First-principles data

Task: estimate the r2SCAN+rVV10 result for a free-standing (-111) film of 6 cation layers cut from monoclinic (P21/c) ZrO2 (bare, doped with 1 Nb for Zr and 1 N for O per 44 Å² cell, dopants in the outermost cation layer) (remark: not checked against measurements).
Answer: mean effective coordination number of Nb 5.5, mean bond length of Nb 2.016 Å, mean Bader charge of Nb 2.69 e, mean number of cations bound to N 4, mean bond length of N 2.150 Å and mean Bader charge of N -1.55 e